| compound | symmetry | system | method | remark | result |
|---|---|---|---|---|---|
| solid Hf(C5H4tBu)2Cl2 | - | molecular crystal, space group P21, 2 formula units per primitive cell, hypothetical packing copied from the Ti analogue | rev-vdW-DF2 | - | density 1.840 g/cm³; lattice constant along the unique axis 12.803 Å |
| the reaction H2* + I* → HI* + H* on Si-terminated Mo3Si(110) | - | - | harmonic transition-state theory on optB88-vdW//rev-vdW-DF2 | the same calculation in rev-vdW-DF2 missed its lab check on barriers | log10 of the forward rate constant in s⁻¹ (200 °C, per site at unit coverages) 0.6; log10 of the forward rate constant in s⁻¹ (300 °C, per site at unit coverages) 2.9; log10 of the forward rate constant in s⁻¹ (400 °C, per site at unit coverages) 4.5; log10 of the backward rate constant in s⁻¹ (300 °C, per site at unit coverages) 13.1 |
| amorphous In-Ga-Zn-O (In:Ga:Zn = 4:2:3) | - | In atom (with a share of the trapped electrons; neighbours O at 2.04, 2.13, 2.21 and 2.25 Å; nearest metal In at 2.81 Å; 2.24 Å from the defect) at an O vacancy (charge 0; the missing O was bonded to 4 In; nearest metals In at 2.2 Å, In at 2.2 Å, In at 2.4 Å, In at 2.4 Å and In at 3.1 Å) | LAK ΔSCF on r2SCAN geometries | not checked against measurements; a learned potential made the glass | core-level In 3d binding-energy shift (relative to its element's mean in the defect-free film) -0.34 eV |
| α-Si3N4 | P31c | B on Si's site, on the 6c site with 4 N neighbours at a mean 1.73 Å | DFT (r2SCAN) | the spin is unsure; this charge state isn't settled | local moment on the B atom (charge +1, in its PAW sphere) -0.03 μB |
| 4H-SiC(000-1), otherwise H-terminated | - | reaction SiH3* → SiH2* + H* (decomposition of an adsorbed fragment; the group's H moves to a surface C atom that is two bonds from its site) at two neighbouring top atoms (C-SiH3 and bare C), 0.98 nm² cell | transition-state theory on ωB97M-V//r2SCAN+rVV10 with a CCSD(T) cluster correction | r2SCAN+rVV10 missed its lab check on barriers | log10 of the rate constant of crossing the barrier in s⁻¹ (1100 °C) 9.9; log10 of the rate constant of crossing the barrier in s⁻¹ (1350 °C) 10.4; log10 of the rate constant of crossing the barrier in s⁻¹ (1600 °C) 10.7 |
| gaseous PCl2(NCO) | - | - | PBE0-D3(BJ) | - | dipole moment 0.62 D; HOMO energy -8.07 eV; theoretical HOMO-LUMO gap 6.65 eV; zero-point energy 45.7 kJ/mol; standard entropy at 298 K 362 J/(mol K); harmonic wavenumber of the strongest infrared band 2385 cm-1 |
| Sb on B's site in free-standing monolayer h-BN | - | - | rev-vdW-DF2 | depends on the cell's size; a lower bound, as the guest's own compounds aren't counted; not checked against measurements | formation energy when neutral (B-rich, with Sb from solid Sb) 4.55 eV; formation energy when neutral (N-rich, with Sb from solid Sb) 2.00 eV |
| amorphous In-Ga-Zn oxide (In:Ga:Zn = 1:3:2) | - | O atom (neighbours Ga at 1.86 Å (which has 3 O), Zn at 2.08 Å (4 O), In at 2.29 Å (6 O), In at 2.47 Å (6 O); 2.44 Å from the defect) at an O vacancy holding one H (charge +1; as H on metal; the missing O was bonded to 1 In and 3 Ga; nearest metals Ga at 1.6 Å, Ga at 2.3 Å, In at 2.4 Å, Ga at 2.5 Å and Ga at 3.1 Å) | HSE06 ΔSCF on r2SCAN geometries | not checked against measurements; a learned potential made the glass; without the cell's charged background, about 0.2 eV higher per unit of positive charge | core-level O 1s binding-energy shift (relative to its element's mean in the defect-free film) -0.10 eV |
| interstitial H in a stack of monoclinic HfO<sub>2</sub>(010) sandwiched between Pt(111) electrodes | - | 3.8 Å inside the electrode from interface 1, 9.4×10¹³ per cm² | LAK | one site in one model; only metastable here; run without spin; only its sign was checked against measurements | shift of the electron barrier (positive if the effective work function rises) 0.02 eV |
| gas-phase reaction Ta(CH3O)5 → Ta(CH3O)3(HCHO) + CH3OH | - | - | ωB97M-V//PBE0-D3(BJ) | not checked against measurements | reaction enthalpy at 298 K 186.7 kJ/mol |
| bare Cu(111) slab | - | FC6H4NH2 adsorbed, 0.88 nm² cell, gas at 10 Pa | transition-state theory on optB88-vdW//r2SCAN+rVV10 | not checked against measurements | log10 of the equilibrium fractional coverage by the intact molecule, ignoring reactions (250 °C) -4.6 |
| the aqueous cleavage of the Si-N bond of Si(NH2)3-NHSi(NH2)3 (a cluster model of silicon nitride) by H3PO4 | - | 3 further explicit waters, etchant at 1 mol/L, associative path | ωB97M-V/C-PCM//B3LYP-D4 | this method missed its lab check; the change with temperature is unreliable; probably overstates the barrier, as another protonated group would leave first; ωB97M-V's Si-N barriers are far below those from measured etch rates | log10 of the Eyring rate per bond in s⁻¹ (80 °C, 1 mol/L of etchant) 5.9; log10 of the Eyring rate per bond in s⁻¹ (160 °C, 1 mol/L of etchant) 7.2 |